H₃PO₄-promoted Si–N hydrolysis of the silicon nitride model cluster Si(NHSiH₃)(NH₂)₂-NH₂ in water, plus 3 explicit H2O, etchant conc. 1 M, proceeding associatively
functional: ωB97M-V/SMD//B3LYP-D4
remark: this method missed its lab check
electronic energy of the pre-reaction complex with respect to the separated reactants: -80.6 kJ/mol
electronic energy of the first transition state (Si-O bond formation) relative to the separated reactants: -63.9 kJ/mol
relative electronic energy of the first intermediate (adduct, separated reactants = 0): -97.3 kJ/mol
electronic energy of the second transition state (2 hydrogen transfers) with respect to the isolated reactants: -79.9 kJ/mol
electronic energy ΔE of intermediate 2 (adduct) referenced to the free reactants: -149.5 kJ/mol
electronic energy change from the separated reactants to transition state 3 (Si-N bond dissociation): -108.9 kJ/mol

In-Ga-Zn oxide (amorphous, 1:2:1 metal atomic ratio), O atom (bonded to 1 In, 1 Ga and 2 Zn; 3.09 Å from the defect) at interstitial H (charge -1; as H on metal; nearest metals Ga at 1.6 Å, Zn at 2.1 Å, Ga at 2.7 Å, Ga at 3.1 Å and Ga at 3.2 Å)
functional: LAK on r2SCAN geometries
remark: such values missed their lab check; a learned potential made the glass; usually not the lowest form at this charge; includes a lasting rearrangement of the glass
¹⁷O quadrupole coupling C_Q (eQV_zz/h): -1.85 MHz

amorphous SiO₂ film surface with an areal OH density of 4.1/nm², reaction O-H* + Ru(EtCp)(dmpd) → O-Ru(EtCp)* + Hdmpd (Ru(EtCp)(dmpd) = (2,4-dimethylpentadienyl)(ethylcyclopentadienyl)ruthenium) at a full inhibitor layer of butylphosphonic acid (bound by BuPO3H2 + OH* → PC4H10O3* + H2O; 3.4 per nm²), less one molecule per cell,, in-plane cell area 1.45 nm²
functional: r2SCAN+rVV10
remark: not checked against measurements; an unconfirmed saddle; one patch of a glass that a learned potential made; the slab has a lower form
transition-state energy referenced to the reactants at infinite separation: 0.87 eV
activation barrier from the adsorbed state: 1.78 eV
increase in TS energy caused by the inhibitor, relative to the uninhibited surface, each at its best site: 1.43 eV

Si(111)-F surface, reaction H2(g) + F* → H* + HF(g) (exchange with a surface group; the two bonds swap partners) at a surface Si atom, in-plane supercell area 1.15 nm²
functional: transition-state theory on r2SCAN+rVV10
remark: not checked against measurements
decadic logarithm of the rate per available site in 1/s, from the gas phase over the barrier, at 1 Torr and 400 °C: -11.8
decadic logarithm of the rate per available site in 1/s, from the gas phase over the barrier, at 1 Torr and 600 °C: -8.1
decadic logarithm of the rate per available site in 1/s, from the gas phase over the barrier, at 1 Torr and 800 °C: -5.8
decadic logarithm of the rate per available site in 1/s, from the gas phase over the barrier, at 1 Torr and 1000 °C: -4.1

asymmetric 90° grain boundary (-2 -2 1)/(1 2 -2) in C49 ZrSi2
functional: r2SCAN meta-GGA
remark: not checked against measurements; nearly the same lattice carries on across it, as at a twin
grain boundary energy per unit area: 0.82 J/m^2

amorphous Al₂O₃ film surface with an areal OH density of 7.2/nm², reaction Mo(CO)6 → Mo(CO)5* + CO at a full inhibitor layer of trichloro(propyl)silane (bound by Si(nPr)Cl3 + H* → SiC3H7Cl2* + HCl; 2.7 per nm²), less one molecule per cell,, in-plane cell area 1.11 nm²
functional: r2SCAN+rVV10
remark: an unconfirmed saddle; one patch of a glass that a learned potential made; the slab has a lower form
reacting Mo-O distance at the transition state: 2.78 Å
reacting Mo-C distance at the transition state: 2.90 Å

NbF₅ + SiCl₂ → Nb(SiCl₂F)F₄ (insertion, gas phase)
functional: ωB97X-D3(BJ)
ΔS_rxn at 298 K and 1 bar: -146.7 J/(mol K)
ZPE correction to ΔH_rxn: 6.3 kJ/mol

rearranged form of fluorinated β-Ga2O3(010), with terminal F and bridging F, after replacing 0.7 O per nm² by 2 F each, 1.37 nm² slab cell
functional: HSE06//r2SCAN+rVV10
change in the vacuum level from the unmodified surface, with potentials aligned deep in the slab: -0.04 eV

amorphous In-Zn oxide (In:Zn = 1:3), O atom (bonded to 1 In and 3 Zn; 3.54 Å from the defect) at an O vacancy (charge 0; the missing O was bonded to 2 In and 2 Zn; nearest metals Zn at 1.6 Å, In at 2.0 Å, Zn at 2.2 Å, In at 2.6 Å and Zn at 2.7 Å)
functional: HSE06 on r2SCAN geometries
remark: such values missed their lab check; a learned potential made the glass; it may ionize in a larger cell
¹⁷O quadrupole coupling C_Q (eQV_zz/h): -2.50 MHz

Hf(MeCp)2Me(OMe) adsorbed on hydroxylated monoclinic ZrO2(-111), with 4.5 bridging OH per nm², not dissociated, surface concentration 0.75E14 cm-2
functional: rev-vdW-DF2//r2SCAN+rVV10
remark: not checked against measurements
E_ad (negative values indicate attraction to the surface): -1.23 eV

TaLiO₃ (R3c, no. 161), LiNbO₃ structure, sheared on the (112̄0) plane in the [11̄00] direction, all other stresses zero
functional: HSE06 on r2SCAN geometries
remark: past the first instability in r2SCAN; on a coarse k-mesh that may miss the band edges
energy gap E_g at the strain of maximum r2SCAN stress: 5.05 eV

nitrogen substituting for oxygen in amorphous InGaZnO₄ generated with a cooling rate of 270 K/ps, where the host O had bonds of 1.88, 2.08, 2.28 and 2.36 Å to Ga, In, Zn and In, respectively
functional: r2SCAN meta-GGA
remark: a learned potential made the glass; not checked against measurements, and a related check on crystals missed; a single hole may be bound too weakly; one site in one model; includes a lasting rearrangement of the glass
(0/+1) defect level below the bottom of the conduction band: 1.14 eV
(0/+1) defect level above the top of the valence band: 0.34 eV